Computed values

Cu4MnSe4 (I-42m); PBEsol (remark: without LO-TO splitting); ω_max(Γ) 257 cm-1
monoclinic Ag2B2SSe3 (C2), (100) facet, 9.0 Å thick; PBEsol; γ_surf 0.54 J/m²
YInSe2 (R3m), (11-20) surface, 6.1 Å film; HSE06; calculated direct gap Eg,dir 2.045 eV
tetragonal ZnCdTe2 (P-4m2), Mn-on-Zn substitution, on 1 of 8 sublattice sites; r2SCAN+rVV10; net magnetic moment of the simulation cell (spin only) 5 Bohr magnetons; maximum site-projected spin moment 4.487 Bohr magnetons
orthorhombic PdZrGe (Pnma), (001) facet, 15.4 Å thick; PET-OMat-S (machine-learned potential); γ_surf 1.90 J/m²
TiSn3S5Se3 (P1), neutral S vacancy (site 2 of 5), 24-atom cell; HSE06+D3(BJ); density of states N(E) averaged over approximately EF ± 0.4 eV 0.103 states/eV per atom
Nb2Ga3Al3 (P-4m2), Ta substituting for Nb, 1 in 8; r²SCAN; calculated E_LUMO − E_HOMO 0.000 eV
hexagonal magnesia (P6_3mc), (11-20) facet, 4.9 Å thick; HISS; calculated VBM–CBM gap 4.96 eV; vs experiment: bulk MgO (phase not stated): band gap = 7.8 eV (bulk value, approximate)
InAl3As2Sb2 (R3m), (11-20) surface, 10.6 Å film; HSE06; calculated VBM–CBM gap 1.20 eV
tetragonal CuThPO (P4/nmm), (100) facet, 11.6 Å thick; PBEsol; density of states N(E) averaged over approximately EF ± 0.2 eV 0.088 states/eV per atom
trigonal W4STe7 (P3m1), As-on-Te substitution (site 1 of 7), on 1 of 28 sublattice sites; PBEsol (remark: doubtful: it includes the strain energy of another functional's geometry); energy of substitution 0.54 eV
triclinic SnPb3Se4 (P-1), neutral Sn-on-Se antisite defect (next to 5 Pb and 1 Sn), 32-atom simulation cell, with respect to the elemental phases; MACE-MPA-0 (machine-learned potential); E_form 2.06 eV
orthorhombic palladium phosphide sulfide (Pbcn), 2D sheet, 2 ML; rVV10; cleaving energy 0.53 J/m²
orthorhombic magnesium sesquicarbide (Pnnm), (100) facet, 15.8 Å thick; HSE06; ionisation energy 5.23 eV
tetragonal Sn2Al2Ba (I4/mmm); TASK; density of states N(E) averaged over approximately EF ± 0.2 eV 0.250 states/eV per atom
TiNbMo6 (P4/mmm), Mn substituting for Mo (site 2 of 3), 1 in 24; HSE06; density of states N(E) averaged over approximately EF ± 0.4 eV 0.522 states/eV per atom
orthorhombic Zr2MgN3 (Pnma), (001) facet, 9.5 Å thick; r²SCAN; E_vac − EF 2.57 eV
orthorhombic AgRhLa2Mg4 (Amm2), Y-on-La substitution (13-fold site), on 1 of 8 sublattice sites; r²SCAN; energy of substitution 0.09 eV
rhombohedral CuAcF6 (R-3m), (11-20) facet, 3.6 Å thick; HSE06; calculated VBM–CBM gap 3.59 eV
MnNiSn (P63/mmc), (11-20) surface, 6.5 Å film; r2SCAN+rVV10; density of states N(E) averaged over approximately EF ± 0.2 eV 0.562 states/eV per atom; electron spin polarization in an energy window around EF -27.10 %; maximum site-projected spin moment 4.176 Bohr magnetons
orthorhombic Ni2PdB (Cmcm); PET-OMat-S (machine-learned potential); VRH shear modulus G 56.81 GPa; polycrystalline Young's modulus (Hill) 155.7 GPa; ν (Hill average) 0.370; polycrystalline longitudinal sound velocity 5.458 km s⁻¹; polycrystalline transverse sound velocity 2.476 km s⁻¹; Debye temperature ΘD from the average sound velocity 379.4 K
FrRbMnF5 (Pmmm), Co substituting for Mn, 1 in 4; HSE06; a-axis length 4.180 angstrom; b 6.110 angstrom; length of lattice vector c 6.730 angstrom; mean dopant–neighbour distance over the 4 closest atoms 1.895 angstrom; volume change per atom -0.230 %
SrSn4 (C2/c), Sb substituting for Sn (11-fold site), 1 in 24; HISS; density of states N(E) averaged over approximately EF ± 0.4 eV 0.394 states/eV per atom
tetragonal NiPd4Fe4 (I4/mmm); PBEsol; density of states N(E) averaged over approximately EF ± 0.2 eV 0.972 states/eV per atom; electron spin polarization in an energy window around EF -68.68 %; VRH shear modulus G 52.76 GPa; polycrystalline Young's modulus (Hill) 145.3 GPa; elastic stiffness c11 267.7 GPa; elastic stiffness c12 143.2 GPa
Ba2SH2 (P-3m1); PBEsol; electron effective mass 0.68 m_0
monoclinic Ga2InP3 (P2); r²SCAN; a-axis length 5.600 angstrom; b 5.619 angstrom; length of lattice vector c 8.839 angstrom
cubic Ni4TaZr (F-43m); PBEsol; mean atomic volume 13.0 Å³ per atom
orthorhombic Cu2AgAu (Pmmm), (110) facet, 6.6 Å thick; r2SCAN+SOC; density of states N(E) averaged over approximately EF ± 0.2 eV 0.292 states/eV per atom
monoclinic FeTi5N6 (C2/m), (010) facet, 8.9 Å thick; r²SCAN (remark: not the ground state); γ_surf 3.01 J/m²
MnFe2CoPt2 (P4mm), (110) surface, 7.4 Å film; rMS-RPBEl (remark: doubtful); density of states N(E) averaged over approximately EF ± 0.2 eV 0.869 states/eV per atom; electron spin polarization in an energy window around EF -33.62 %; maximum site-projected spin moment 3.687 Bohr magnetons
NaAlSi (P4/nmm), Zn substituting for Si, 1 in 8; LAK; density of states N(E) averaged over approximately EF ± 0.4 eV 0.208 states/eV per atom
rhombohedral Ga3InP2As2 (R3m), Sn-on-As substitution (site 1 of 4), on 1 of 12 sublattice sites; SOGGA11 (remark: doubtful); net magnetic moment of the simulation cell (spin only) 0.002 Bohr magnetons; maximum site-projected spin moment 0.000 Bohr magnetons